| Formula | System | Functional | Remark | Result |
|---|---|---|---|---|
| OH-terminated amorphous SiO₂ (4.1 OH nm⁻²) | reaction O-H* + Mo(PhEt)2 → O-Mo(PhEt)(PhEt·H)* (Mo(PhEt)2 = bis(ethylbenzene)molybdenum), A = 1.45 nm², P = 10 Pa | transition-state theory on rev-vdW-DF2//r2SCAN+rVV10 | this method missed its lab check on sticking probabilities; a lower path may exist; an approximate top, which may be no true saddle; one patch of a glass that a learned potential made; the slab has a lower form | Arrhenius activation energy for reaction from the adsorbed state (250 °C) 1.00 eV; log10 of the forward rate constant from the adsorbed state (s⁻¹) at 250 °C 3.1; log10 of the backward rate constant (s⁻¹) at 250 °C 4.5; base-10 logarithm of the per-site forward rate in s⁻¹ at 250 °C, assuming no reverse reaction -2.3 |
| InGaZnO₄ in the amorphous phase | O atom (of a hydroxyl; neighbours Ga at 1.98 Å (which has 5 O), In at 2.21 Å (5 O), In at 2.54 Å (6 O); H at 0.975 Å; 0.98 Å from the defect) at interstitial H (charge +1; as a hydroxyl; nearest metals Ga at 2.5 Å, In at 2.7 Å, In at 2.8 Å, Ga at 3.1 Å and In at 3.1 Å) | r2SCAN | not checked against measurements; a learned potential made the glass; without the cell's charged background, about 0.2 eV higher per unit of positive charge; with the core hole its sign may differ | O 1s binding energy shift without final-state effects, relative to the O average in the defect-free film 1.33 eV; initial-state oxygen 1s core-electron binding energy minus that of the same atom without the defect 1.60 eV |